| Crystal | Symmetry | System | Method | Remark | Result |
|---|---|---|---|---|---|
| tetragonal Cd4SSeTe2 | P-42m | +4.5% [001]/[100] shear strain | PET-OMAD-S+D3(BJ) (machine-learned potential) | - | energy difference ΔE with respect to the unstrained lattice 3.333 meV atom⁻¹; τ_shear 0.812 GPa |
| rhombohedral Au2CuSn | R3m | -1% (10-10) biaxial strain | HSE06 | doubtful | energy difference ΔE with respect to the unstrained lattice -0.590 meV atom⁻¹ |
| tetragonal Cs2PtF4Cl2 | I4/mmm | [001] axis strained uniaxially by +1% | PBEsol | - | energy difference ΔE with respect to the unstrained lattice 0.090 meV atom⁻¹; uniaxial stress (+ tensile, − compressive) 0.127 GPa |
| cubic ordered Sc0.75Al0.25N | Pm-3m | [001] axis strained uniaxially by -2.25% | PET-OMAD-S (machine-learned potential) | - | energy difference ΔE with respect to the unstrained lattice 6.836 meV atom⁻¹; uniaxial stress (+ tensile, − compressive) -9.557 GPa |
| tetragonal AlPS4 | I-4 | biaxially strained by -3% in the (001) plane, cell otherwise fixed | PET-OMAD-S (machine-learned potential) | - | energy difference ΔE with respect to the unstrained lattice 6.308 meV atom⁻¹; average in-plane normal stress (+ tensile, − compressive) -1.569 GPa |
| tetragonal Rb2TeO2F4 | I4/m | [001] axis strained uniaxially by -0.8% | r²SCAN | - | energy difference ΔE with respect to the unstrained lattice 0.055 meV atom⁻¹; uniaxial stress (+ tensile, − compressive) -0.113 GPa |
| orthorhombic ordered Cd0.75Zn0.25Te | Amm2 | [100] axis strained uniaxially by -1.5% | r²SCAN | - | energy difference ΔE with respect to the unstrained lattice 1.062 meV atom⁻¹; uniaxial stress (+ tensile, − compressive) -0.680 GPa |
| rock-salt MgO | - | [001] axis strained uniaxially by -1% | r²SCAN | - | energy difference ΔE with respect to the unstrained lattice 0.676 meV atom⁻¹; uniaxial stress (+ tensile, − compressive) -2.968 GPa |
| rhombohedral Sc2InAlN4 | R-3m | -1.5% (0001) biaxial strain | PBEsol | - | energy difference ΔE with respect to the unstrained lattice 7.970 meV atom⁻¹; average in-plane normal stress (+ tensile, − compressive) -7.809 GPa |
| orthorhombic ordered Mg0.4Cd0.6S | Imm2 | +1% (100) biaxial strain | r2SCAN+D3(BJ)-ATM | - | energy difference ΔE with respect to the unstrained lattice 1.400 meV atom⁻¹; average in-plane normal stress (+ tensile, − compressive) 0.940 GPa |
| tetragonal MgAg2SnSe4 | I-42m | biaxially strained by +1% in the (100) plane, cell otherwise fixed | rMS-RPBEl | - | energy difference ΔE with respect to the unstrained lattice 1.444 meV atom⁻¹; average in-plane normal stress (+ tensile, − compressive) 0.871 GPa |
| β-HfMo2O8 | C2/c | [100] axis strained uniaxially by +1.5% | r²SCAN | - | energy difference ΔE with respect to the unstrained lattice 0.888 meV atom⁻¹; uniaxial stress (+ tensile, − compressive) 1.486 GPa |
| orthorhombic NbPt2 | Immm | [010] axis strained uniaxially by +1% | CHGNet 0.3.0 (machine-learned potential) | doubtful: it relaxed to a cell whose proportions differ from the given one's by over 8% | energy difference ΔE with respect to the unstrained lattice 0.103 meV atom⁻¹; uniaxial stress (+ tensile, − compressive) 0.176 GPa |
| orthorhombic MgZn3Se3Te | Amm2 | +3% (001) biaxial strain | GAM | - | energy difference ΔE with respect to the unstrained lattice 8.252 meV atom⁻¹; average in-plane normal stress (+ tensile, − compressive) 1.643 GPa |
| Sc2GaN3 | I4/mmm | -1% biaxial strain in the (001) plane | MACE-MPA-0+D3(BJ) (machine-learned potential) | - | energy difference ΔE with respect to the unstrained lattice 2.310 meV atom⁻¹; average in-plane normal stress (+ tensile, − compressive) -3.523 GPa |
| tetragonal GaAl2BN4 | I-4 | biaxially strained by -3% in the (001) plane, cell otherwise fixed | PET-MAD-S 1.6 (machine-learned potential) | - | energy difference ΔE with respect to the unstrained lattice 29.05 meV atom⁻¹; average in-plane normal stress (+ tensile, − compressive) -17.79 GPa |